- Ba2TeI2 (P-3m1): r2SCAN+rVV10 formation energy from the elements -2.04 eV/atom
- LaInS2 (R-3m): DFT (PBE) formation energy from the elements -1.44 eV/atom